DFT results

* reactant complex of the gas-phase reaction HfCp2Cl2 + Si(NH2)4 → Hf(NHSi(NH2)3)Cp2Cl + HCl, singlet; second reactant: a molecular model of an amino group; surface modeled: silicon nitride: ωB97M-V//ωB97X-D3(BJ) (remark: not checked against measurements) enthalpy change from the free reactants at 298 K -31.9 kJ/mol
* Zr_Mo–H_ad complex in free-standing monolayer 2H-MoTe2: HSE06 (remark: the same atoms are lower as another defect; such sites, shapes and spins missed their lab check) shortest H–Zr bond length, charge state -1 1.98 Å, net atomic charge of H from Bader analysis, charge state -1 -0.23 e
* amorphous Ga-Zn mixed oxide with a molar Ga-to-Zn ratio of 1:5, Zn atom (bonded to 4 O; 3.49 Å from the defect) at an O vacancy holding two H (charge +2; as one H on metal and a hydroxyl; the missing O was bonded to 4 Zn; nearest metals Zn at 1.9 Å, Zn at 2.0 Å, Zn at 2.4 Å, Zn at 2.7 Å and Zn at 3.5 Å): r2SCAN (remark: such values missed their lab check; a learned potential made the glass; the sign means little, as η is near 1) C_Q (e²qQ/h) of ⁶⁷Zn 12.9 MHz, quadrupolar asymmetry 0.90
* Al(C2H5)3 adsorbed on Al/Ni-terminated NiAl(110) precovered with 2.1 PF3 per nm², 0.94 nm² cell: rev-vdW-DF2 adsorbate net charge from Bader charge analysis -0.08 e, work-function difference between the surface with and without the adsorbate -0.30 eV, highest adsorbate normal-mode frequency (harmonic approximation) 3014 cm-1
* OsSi [No. 221], free-standing (100) slab, 3.09 nm thick,, thickness 21 atomic layers, two Si-terminated surfaces, T = 300 K, I ∥ [010]: RPBE on rescaled r²SCAN geometries (remark: not checked against measurements; functionals differ widely on its moments) ballistic conductance per width G/W at -0.2 eV relative to the Fermi level 21.6 G₀/nm, ballistic conductance per width G/W at -0.1 eV relative to the Fermi level 21.7 G₀/nm, ballistic conductance per width G/W at +0.1 eV relative to the Fermi level 19.6 G₀/nm, ballistic conductance per width G/W at +0.2 eV relative to the Fermi level 18.4 G₀/nm
* Si(111), with one OH on each top Si atom, band of the skeletal bend at Mo bonded to Cl and three O (mixed with the torsion of OH bonded to Si; 2 modes per cell) at the reacting site after the step O-H* + MoO2Cl2 → O-MoO2Cl* + HCl, 1.2 nm² cell: rev-vdW-DF2 (remark: not checked against measurements; an idealized termination; the product may have lower forms) IIR per cell (E ⊥ surface) 2.6 km/mol
* hydroxylated monoclinic ZrO2(-111) surface (4.5 bridging OH/nm²), C atom (bonded to 3 H and C) of intact adsorbed BuPO3H2, adsorbate coverage of 0.75 per nm²: r²SCAN on r²SCAN+rVV10 geometries (remark: at best metastable, as a reacted form is lower) Bader effective charge of carbon in the ground state -0.03 e, Bader charge on C in the core-hole state, including the charge of the hole -1.10 e, gain in QTAIM electron population of the adsorbate due to the core hole (exaggerates the charge transfer) 0.06
* amorphous oxide with a metal composition of In:Ga:Zn = 1:3:6, O atom (bonded to 2 In and 2 Zn at 1.95 to 2.27 Å), undefected host, quenched structure no. 6: LAK on r²SCAN geometries (remark: such values missed their lab check; a learned potential made the glass) oxygen-17 quadrupolar coupling C_Q -2.32 MHz
* N2O adsorbed on bare Cu(100), coverage 0.99 per nm², intact: r²SCAN+rVV10 (remark: at best metastable, as a reacted form is lower in r2SCAN+rVV10) Q_Bader(adsorbate), net -1.14 e, ΔΦ_ads 0.45 eV
* amorphous Y2Si2O7, reaction Si-O + NH3 → Si-NH2 + H-O of one molecule with one Si-O bond, at one 1.61 Å bond picked for a low transition state, with the attacked Si bonded to 4 O, and the leaving O to 1 Si and 2 Y at angles of 120° and 130° to the bond: PBE0-D3(BJ) on r²SCAN+rVV10 geometries (remark: not checked against measurements; a learned potential made the glass; other bonds change too; the search is unsure in glasses with a metal) pre-reactive complex energy relative to the separated reactants (free molecule and empty glass) -0.80 eV
* Rh [No. 225], titanium on a lattice site (TiRh), periodic simulation cell of 108 sites: r2SCAN Ti magnetic moment 0.00 Bohr magnetons
* Zn-site-doped InGaZnO4 (R3m, Ge/(Ge + Zn) = 4 at.%, N_Ge = 4.9×10²⁰ cm⁻³), layered Ga/Zn ordering, periodically repeated neutral impurities, r2SCAN lattice of the pure host crystal, spin-orbit coupling not included: LAK on r²SCAN geometries (remark: not checked against measurements) EF − E_CBM of the pure host at equal electron concentration with a homogeneous compensating background charge 1.109 eV
* NH2/NH-terminated β-Si3N4(0001) (6.0 NH2 nm⁻², 6.0 NH nm⁻²), band of the antisymmetric C-H stretch of CH3 bonded to N (the higher in wavenumber of 2 such; 2 modes per cell) at the reacting site after the step N-Hf(NH2)(NMe2)2* + NH3 → N-Hf(NH2)2(NMe2)* + HNMe2 (earlier: Hf(NMe2)4 binds at N-H and loses NMe2 as HNMe2, then NH3 replaces the grafted group's NMe2 with NH2, releasing HNMe2), supercell cross-section 1.5 nm²: PBEsol (remark: such values missed their lab check in r2SCAN+rVV10; another conformer than in r2SCAN+rVV10; the product may have lower forms) intensity-weighted ⟨ν̃_harm⟩ 3007 cm-1
* hydroxylated α-Al2O3(0001) termination with 15.3 μ-OH/nm², C atom (in a molecule with no bond to the surface; bonded to 2 H and 2 C) of intact adsorbed (2,4-dimethylpentadienyl)(ethylcyclopentadienyl)ruthenium, adsorbate coverage of 0.73 per nm²: r²SCAN on r²SCAN+rVV10 geometries Bader effective charge of carbon in the ground state 0.07 e, Bader charge on C in the core-hole state, including the charge of the hole -1.07 e, gain in QTAIM electron population of the adsorbate due to the core hole (exaggerates the charge transfer) 0.05
* Ag at the Σ5 (310)[001] symmetric tilt grain boundary in fcc Ir, one solute atom per 0.94 nm²: r2SCAN (remark: only its sign was checked against measurements) Δ(2γ_int) per solute atom in the Rice-Wang model, solute in the as-cleaved position (negative = embrittling) -0.57 eV, ΔW_sep (solute at its as-cleaved surface site) -0.10 J m-2
* ordered Hf0.5Zr0.5O2 [No. 7], gallium–lanthanum complex (GaHf–LaZr), polar orthorhombic phase, Hf and Zr in alternate (001) planes, charge -1, spin 1/2, about C1 symmetry, nucleus: O with 1 Ga at 1.93 Å, 1 Zr at 2.10 Å, 1 O at 2.13 Å and 1 La at 2.43 Å, 2.13 Å from the atom with the most spin: r²SCAN on HSE06 geometries (remark: this charge is never the stable one; the sign means little, as η is near 1) CQ(¹⁷O) -5.78 MHz
* rutile GeO2, copper-on-germanium substitution (CuGe), μ_tot(q = 0) = 3 μB, μ_tot(q = -1) = 2 μB: HSE06 (remark: from an extrapolated curve; such values missed their lab check) reorganization energy in charge state 0, from the optimized geometry of charge state -1 0.93 eV, dimensionless Huang–Rhys coupling constant S for the defect relaxing in charge state 0 from its charge -1 geometry 20
* reaction RuCp2* → Ru(Cp)* + (Cp)* on Al-terminated RuAl(100) precovered with 5.0 C2H5 per nm², cell cross-section 1.61 nm^2: rev-vdW-DF2 (remark: this method missed its lab check on clean surfaces' barriers; a lower path may have been missed; DFT didn't follow the whole path) Ea from the adsorbed reactant 3.10 eV, energy of the activated complex relative to the reactant in the gas phase 2.65 eV
* elementary step Mo(CH2CHCHCH2)2* + * → Mo(CH2CHCHCH2)(CH2CHCHCH)* + H* on Mo(110): harmonic transition-state theory on RPBE//rev-vdW-DF2 log10 of the forward rate constant in s⁻¹ at 200 °C 8.0, log10 of the forward rate constant in s⁻¹ at 300 °C 8.9, log10 of the forward rate constant in s⁻¹ at 400 °C 9.6, log10 of the reverse rate coefficient in s⁻¹ per surface site at 300 °C, for unit coverages of the reacting species 4.4
* 2H-WSe2 (P63/mmc) substitutionally doped with oxygen to 6.7×10²⁰ cm⁻³ (2.08% of the selenium sites), bulk layered material, ordered neutral dopants, lattice constants fixed at pristine r2SCAN+rVV10 values, SOC neglected: r²SCAN on r²SCAN+rVV10 geometries (remark: not checked against measurements) doping-induced valence band edge shift (aligned at the host cores) 0.041 eV, VBM spectral weight 96 %, VBM weight on O 1.3 %, CBM shift upon doping, with host-core alignment 0.040 eV, unfolded spectral weight of the conduction band minimum 96 %, O-projected weight of the conduction-band edge 0.3 %
* originally bare cubic-phase TaN(100) in which 7.8 N per nm² were replaced by 2 O apiece, removal of one surface atom as NO(g), 0.77 nm^2 surface supercell: rev-vdW-DF2//r²SCAN+rVV10 (remark: not checked against measurements; a rebuilt layer, which a real surface needn't reach; an upper bound; r2SCAN+rVV10's magnetism here may be an artefact; the slab may be too thin; the starting surface has a lower form) minimum removal energy over the sites sampled, any ligands coming from the surface 8.90 eV
* Pt2Al3 [No. 164], isolated [10-10] nanowire with a diameter of 0.65 nm, made, wire stoichiometry Al9Pt6, 15 atoms in the 1D unit cell, temperature 300 K, axial current flow: RPBE on rescaled r²SCAN geometries (remark: not checked against measurements; partly reconstructed from the ideal cut; very sensitive to the Fermi level) Sharvin conductance at a Fermi-level offset of -0.2 eV 2.80 G₀, Sharvin conductance at a Fermi-level offset of -0.1 eV 3.29 G₀, Sharvin conductance at a Fermi-level offset of +0.1 eV 1.64 G₀, Sharvin conductance at a Fermi-level offset of +0.2 eV 0.583 G₀
* hydroxylated m-HfO2(001) with 7.6 bridging OH/nm², band of the Hf-Cl stretch of Cl bonded to Hf (the lower in wavenumber of 2 such; one mode per cell) at the reacting site before the step O-H* + O-HfCl3* → (O)2HfCl2* + HCl (earlier: HfCl4 binds at O-H and loses Cl as HCl; one surface proton had also moved), supercell cross-section 1.1 nm²: rev-vdW-DF2 mean bond length ⟨r⟩ of the stretching bonds 2.422 Å
* bare Pt(111), ordered monolayer of the sulfonic acid C4H10O3S (R-SO3H → RSO3* + ½ H2, R = butyl): rev-vdW-DF2 (remark: this kind of calculation missed its lab check; at one density or more, includes a rearrangement of the surface) surface coverage that minimizes the energy per molecule (out of 3.75, 4.28 and 5) 4.28 molecules/nm²
* amorphous In-Zn mixed oxide with a molar In-to-Zn ratio of 1:5, H atom (neighbours Zn at 1.69 Å (which has 3 O), Zn at 1.74 Å (3 O), Zn at 1.75 Å (3 O); nearest O at 2.36 and 2.52 Å) at an O vacancy with one H 3.3 Å away (charge 0; as H on metal; the missing O was bonded to 4 Zn; the metals nearest to the vacant site are In at 1.8 Å, Zn at 2.0 Å, Zn at 2.1 Å, In at 2.5 Å and Zn at 3.4 Å): LAK on r²SCAN geometries (remark: not checked against measurements; a learned potential made the glass; it may ionize in a larger cell; this form is never the stable one in HSE06) ¹H Fermi contact hyperfine coupling 1.7 MHz, ¹H HFCC (smallest-magnitude principal component) 0.7 MHz, ¹H A-tensor principal value (middle by absolute value) 0.9 MHz, A_max(¹H) (hyperfine principal value of largest magnitude) 3.4 MHz
* boundary diffusion of Pt in hcp Ru along the (10-12)[1-210] symmetric tilt boundary: RPBE (remark: the same calculation in r2SCAN missed its lab check) activation enthalpy of diffusion in the [1-210] direction, including any defect formation enthalpy 3.61 eV, activation enthalpy of diffusion in the [10-1-1] direction, including any defect formation enthalpy 3.87 eV, change in diffusion activation energy from bulk to boundary (direction of lowest activation energy) -1.07 eV, activation energy of the triple product sδD_gb minus that of bulk diffusion (easiest direction) -1.24 eV
* interstitial C near the interface of nitrided SiO2 on the polar faces of 4H-SiC, 0.6 Å into the amorphous SiO2 from interface 2, the C face, (000-1), of 4H-SiC against nitrided SiO2, bonded to 1 C + 3 Si at charge +2, bonded to 1 C + 2 Si at charge -4: TASK (remark: one site in one model; includes a wider rearrangement of the stack; its depth differs with its charge; the same calculation in HSE06 missed its lab check) effective Hubbard correlation energy U of the defect at charge +1 -0.45 eV
* Hf0.5Zr0.5O2 (Pca2₁) doped with Ti at 12.5% of the cation sublattice, uniform switching through the tetragonal structure, (001) film, ε_biax = 0%, one quasirandom Hf14Zr14Ti4O64 cell: r2SCAN (remark: not checked against measurements; the tetragonal structure is distorted) energy of the switched state relative to the initial state, with the dopant sites unchanged 5.3 meV per formula unit, Ps = ΔP/2 along the c axis 48.8 μC/cm²
* N vacancy plus Cl close to the interface between Al2O3 and the (0001) face of Al0.25Ga0.75N, at a depth of 1.5 Å in Al0.25Ga0.75N, measured from interface 1 between its Ga face (0001) and Al2O3: HISS (remark: one site in one model; shallow levels aren't counted) equilibrium trap charge state with the Fermi level at Ev of Al0.25Ga0.75N 2 e, equilibrium charge state with EF at the conduction band edge of Al0.25Ga0.75N 0.00 e
* amorphous GeSe, reaction Ge-Ge + H2 → Ge-H + H-Ge of one molecule with one Ge-Ge bond, at one 2.5 Å bond picked for a low product, with the attacked Ge bonded to 3 Se and 1 Ge, and the leaving Ge to 4 Ge at angles of 82°, 107° and 112° to the bond: r²SCAN on r²SCAN+rVV10 geometries (remark: not checked against measurements; a learned potential made the glass) pre-reactive complex energy relative to the separated reactants (free molecule and empty glass) 0.48 eV
* anatase (TiO2), nickel-on-titanium substitution (NiTi), μ_tot(q = 0) = 0 μB, μ_tot(q = -1) = 1 μB: HSE06 (remark: the same atoms are lower as another defect; such values missed their lab check) PL band width W(0 K) for electron capture by the 0 state 0.61 eV
* gas-phase abstraction Co(N,N,N',N'-tetramethylethylenediamine)Cl2 + OH → Co(CH3N(CH3)CH2CHN(CH3)CH3)Cl2 + H2O, tmeda: tetramethylethylenediamine: ωB97X-D3(BJ) (remark: spin-contaminated) molar reaction entropy ΔrS at T = 298 K and p = 1 bar 23.6 J/(mol K), ΣZPE(products) − ΣZPE(reactants) -2.8 kJ/mol